First-principles data

Q: What does HSE06 at r²SCAN's lattice give for B on Si's site next to interstitial Li in alpha-quartz SiO2 (space group P3221) (charge 0, C1 but nearly C2 symmetry)?
A: The average B–O bond length over 2 bonds to the defect B is 1.434 Å.

Q: What does r2SCAN give for the Mg(Cu) defect in monoclinic CuAl (space group C2/m, No. 12) (the 4i Cu site whose nearest neighbor is Al at 2.49 Å, cell with β = 125°)?
A: The defect relaxation volume (240-site supercell) is 9.6 Å^3, the nearest defect atom–Cu distance is 2.55 Å, the off-centre displacement of the Mg defect atom from its site is 0.12 Å and the Bader charge of the Mg defect atom is 1.56 e.

Task: estimate the PBEsol + Landauer transport result for the Σ13 (31-40) twin boundary in WC-type WC (remark: the same calculation in r2SCAN missed its lab check on pure metals' clean boundaries).
Answer: AR 17.2 fΩ m², electron reflection coefficient R (mean) 83.8 % and Landauer–Büttiker conductance per unit area 0.04860 ×10¹⁵ S/m²

Q: What does r2SCAN give for a Zn atom (bonded to 3 O; to 4 O without the defect; 3.14 Å from the defect) at interstitial H (charge -1; as a hydroxyl; nearest metals In at 2.7 Å, In at 2.8 Å, In at 2.9 Å, In at 3.0 Å and Zn at 3.1 Å) in amorphous oxide with a metal composition of In:Ga:Zn = 3:1:1 (remark: such values missed their lab check; a learned potential made the glass; metals trap two of the electrons, and in HSE06 such forms are almost never as stable as charge +1; includes a lasting rearrangement of the glass)?
A: The C_Q (e²qQ/h) of ⁶⁷Zn is 27.4 MHz and the asymmetry parameter of the nuclear quadrupole interaction is 0.27.

Task: estimate the LAK on r²SCAN+rVV10 geometries result for 2H-WS2 (P63/mmc) containing 2.3×10²¹ cm⁻³ substitutional Cl_S defects (6.25% of S sites) (bulk layered crystal, periodic array of neutral dopants, at the undoped r2SCAN+rVV10 lattice, no spin-orbit coupling) (remark: the same calculation in HSE06 missed its lab check; dopant states pin the Fermi level, so the carrier count is an estimate).
Answer: electron optical mass (pristine host, rigid-band model, same carrier concentration) 0.633 m₀ and bare plasma frequency ωp of the pristine host under rigid-band n-type doping to the same carrier density 2.01 eV

Q: What does rev-vdW-DF2 give for the Cl adatom on Ni/Si-terminated NiSi(111) at an initial Si adatom coverage of 13.0 nm⁻² (1.16 nm² cell)?
A: The shortest Cl–Si bond length between adsorbate and surface is 2.12 Å.

Q: What does HSE06 give for koutekite (Cu5As2) (r2SCAN structure, axes c < a < b)?
A: The G/A (ballistic) across (111) is 0.508 ×10¹⁵ S/m².

Task: estimate the PBEsol on rescaled r²SCAN geometries result for a free-standing 1.7 nm thick (001) film of orthorhombic TiSi2 (titanium disilicide) (space group Fddd, No. 70) (with a the shortest axis and c the longest, 8 atomic layers, with 5.1 F atoms/nm² adsorbed in an ordered layer on the top face) (remark: not checked against measurements).
Answer: fluorine adsorption energy ΔE_ads per adatom (referenced to ½ F2, negative if favorable, without zero-point correction) -4.44 eV

Q: What does B3LYP-D4/C-PCM with 12 explicit outer waters give for aqueous C6H22N4⁴⁺ (singlet, protonated at amine N ×4; ligand, in any protonation state: triethylenetetramine)?
A: The ⟨nHB⟩ donated to outer-shell waters is 8.7 and the average number of HBs accepted from the outer solvating waters is 0.0.

Q: What does RPBE give for rhombohedral Al2O3 (aluminum(III) oxide) (space group R-3c, No. 167) (corundum-type structure, in tension along [2-1-13], other stresses relaxed) (remark: not checked against measurements)?
A: The nominal tensile strain at the stress maximum is 8.6 %.

Task: estimate the r2SCAN result for a free-standing 0.42 nm diameter [110] nanowire of CoSi (space group P213) (8 atoms per repeat, as Co4Si4, 300 K, current along the wire) (remark: not checked against measurements; partly reconstructed from the ideal cut; magnetic here, unlike the bulk, perhaps spuriously; gapped, so only thermal carriers conduct and the value is very unsure).
Answer: conductance in the ballistic limit 0.0024 G₀, ballistic conductance per unit area 0.0014 ×10¹⁵ S/m², ratio of ballistic conductance per cross-sectional area to that of the bulk 0.0204 and bulk-normalized conductivity (CRTA, same τ as bulk) 0.0231

Task: estimate the harmonic transition-state theory on r²SCAN+rVV10//rev-vdW-DF2 result for the reaction CH3OH* + O* → CH3O* + OH* on Ru(10-15) (remark: the same calculation in rev-vdW-DF2 missed its lab check on barriers; the barrier may be too low, as DFT didn't follow the whole path).
Answer: log10 k_fwd (s⁻¹ per site, unit coverages) at 200 °C 8.2, log10 k_fwd (s⁻¹ per site, unit coverages) at 300 °C 8.9, log10 k_fwd (s⁻¹ per site, unit coverages) at 400 °C 9.3 and log10 of the reverse rate constant in s⁻¹ at 300 °C, per site at unit coverages 4.7

Q: What does r2SCAN give for CoSi2 (space group Fm-3m) (fluorite-type structure, under a constant hydrostatic tension of 2 GPa, in tension along [111], other stresses relaxed, stress and strain counted from the hydrostatic state) (remark: the structure may change to another form before the highest stress; past the first instability in r2SCAN)?
A: The dilatation at 25% applied strain in tension is 12.2 %, the dilatation at 27.5% applied strain in tension is 13.6 %, the dilatation at 30% applied strain in tension is 15.0 %, the dilatation at 32.5% applied strain in tension is 16.1 %, the dilatation at 35% applied strain in tension is 17.1 % and the dilatation at 37.5% applied strain in tension is 17.4 %.

Q: What does r²SCAN+rVV10 give for the etch step (*C)3SiH + HF(g) → (*C)2SiHF + *CH (HF breaking the Si-C back bond) on 4H-SiC(0001):H (1 H per top Si) (0.98 nm² cell) (remark: on the hexagonally stacked one of this polytype's two terraces)?
A: The Si-F distance at the transition state (a bond that the reaction forms) is 1.90 Å, the C-H distance at the transition state (a bond that the reaction forms) is 1.40 Å, the scissile F–H bond length in the transition structure is 1.13 Å, the scissile Si–C bond length in the transition structure is 2.18 Å and the lower bound on the wavenumber of the unstable (imaginary) mode at the TS is 827 cm⁻¹.

Task: estimate the PBEsol result for the solute Mo on the (100) surface of cubic Cu (copper) (space group Fm-3m, No. 225) (unreconstructed, with the step along [011], on the vicinal (9 -1 1) surface with terraces 11.4 Å wide, one Mo per 7.6 Å of step, with Mo attached to the step as an adatom).
Answer: vertical position with respect to the bulk-terminated step edge (positive upward) 0.01 Å, lateral distance from the unrelaxed step edge (positive towards the lower terrace) 2.47 Å and nearest Mo–Cu separation 2.51 Å

Q: What does HSE06 on r²SCAN geometries give for a Zn atom (bonded to 5 O; 3.94 Å from the defect) at an O vacancy (charge 0; the missing O was bonded to 2 Ga and 1 Zn; nearest metals Zn at 1.6 Å, Ga at 1.6 Å, Ga at 2.7 Å, Zn at 3.7 Å and Ga at 3.7 Å) in amorphous Ga-Zn-O with Ga:Zn = 1:1 (remark: such values missed their lab check; a learned potential made the glass)?
A: The C_Q (e²qQ/h) of ⁶⁷Zn is -27.8 MHz.

Task: estimate the r²SCAN on r²SCAN+rVV10 geometries result for a surface Ru atom (bonded to 6 Al and 4 Ru, and to C and Al of the adsorbate; 0.2 Å above the adsorbate-free surface's top heavy atom) beside reacted AlHMe2 (split into C2H6Al (on Ru) and H (on Ru)) on bare RuAl(110) (coverage 1.00 per nm²) (remark: other products may be lower).
Answer: ground-state Bader charge of Ru -1.83 e and q_Bader(Ru) with the core hole (hole charge included) -1.63 e

Task: estimate the ωB97M-V//ωB97X-D3(BJ) result for the gas-phase dissociative ionization e⁻ + Hf(OMe)3(SMe) → Hf(OMe)2(SMe)⁺ + OCH3 + 2 e⁻ (remark: not checked against measurements).
Answer: 0 K thermochemical limit for the reaction 11.23 eV

Task: estimate the r²SCAN+rVV10 result for the reaction GeH4(g) → GeH3* + H* (dissociative adsorption) at the two atoms of one dimer (bare Si and bare Si) on clean Si0.5Ge0.5(001)-2×1, strained to the lattice of Si (−2.0%) (2.36 nm² cell) (remark: one random arrangement of the alloy).
Answer: zero-point energy correction to the activation energy from the adsorbed state -0.03 eV, ΔZPE of the transition state relative to the separated reactants 0.00 eV, ZPE correction to the adsorption energy of the unreacted adsorbed state 0.03 eV and ZPE correction to the reaction energy, separated reactants → product 0.05 eV

Q: What does LAK on r²SCAN geometries give for a Zn atom (bonded to 4 O at 1.89 to 2.15 Å) in amorphous In-Ga-Zn oxide (In:Ga:Zn = 1:1:4) (defect-free, quenched sample 3) (remark: such values missed their lab check; a learned potential made the glass)?
A: The C_Q (e²qQ/h) of ⁶⁷Zn is -25.6 MHz.

Q: What does HSE06 on r²SCAN geometries give for an In atom (bonded to 6 O; 3.80 Å from the defect) at an O vacancy holding one H (charge +1; as H on metal; the missing O was bonded to 2 In and 1 Zn; nearest metals In at 2.0 Å, Zn at 2.1 Å, In at 2.1 Å, Ga at 3.5 Å and In at 3.5 Å) in amorphous oxide with a metal composition of In:Ga:Zn = 4:2:3 (remark: such values missed their lab check, which had only other elements; a learned potential made the glass)?
A: The indium-115 quadrupolar coupling C_Q is -113 MHz.

Q: What does rev-vdW-DF2 give for adsorbed cyclic C(CH3)CH2CH2CHCH on the Al3Sc(111) surface exposing both Al and Sc (remark: this method missed its lab check)?
A: The ΔE_form (ref. CH4(g) and H2(g)) is 4.91 eV.

Task: estimate the r²SCAN-D4/SMD//B3LYP-D4 with no outer waters and a literature proton hydration energy result for the loss of H⁺ from the monoanion C7H4NO4⁻ to form the dianion C7H3NO4²⁻ in water (ligand, in any protonation state: dipicolinate) (remark: the same calculation in ωB97M-V/SMD missed its lab check; the method's mean absolute error on like measurements is 3.4 log units).
Answer: pKa value at 25 °C 11.5

Task: estimate the transition-state theory on HSE06-D3(BJ)//r²SCAN+rVV10 with a CCSD(T) cluster correction result for the reaction H(g) + Cl* → HCl(g) (abstraction by a radical) at a surface Si atom on chlorine-terminated Si(001)-2×1 surface, in-plane strain −3.0% (positive = tensile) (2.22 nm² cell) (remark: r2SCAN+rVV10 missed its lab check on barriers).
Answer: common logarithm of the barrier-crossing frequency per free site, in s⁻¹, from the gas at 1 Torr and 400 °C 2.1, common logarithm of the barrier-crossing frequency per free site, in s⁻¹, from the gas at 1 Torr and 600 °C 3.0, common logarithm of the barrier-crossing frequency per free site, in s⁻¹, from the gas at 1 Torr and 800 °C 3.6 and common logarithm of the barrier-crossing frequency per free site, in s⁻¹, from the gas at 1 Torr and 1000 °C 4.0